HSE06 on r2SCAN+rVV10 geometries predicts that tetragonal P42/nmc HfO$_{2}$ with Mg substituting 6.25% of the cation sites and charge-compensating vacancies on 3.12% of the O sites (lattice-matched to the polar phase's (111) plane under 0% biaxial strain, own minimum-energy orientation, cation disorder from a single Hf$_{30}$Mg$_{2}$O$_{62}$ SQS) (remark: not checked against measurements; the tetragonal cell is distorted, and is tetragonal only on average) has a calculated band gap (counting any defect levels) of 6.02 eV.
ωB97M-V//ωB97X-D3(BJ) gives gaseous CoCl2(AsH3) (name: (arsine)dichlorocobalt) a Co 3d share of the extra electron's orbital in the relaxed anion of 87 %, a Cl 3p share of the extra electron's orbital in the relaxed anion of 5 %, a Co 4s share of the extra electron's orbital in the relaxed anion of 5 % and a root-mean-square radius of the extra electron's orbital in the relaxed anion of 1.1 Å.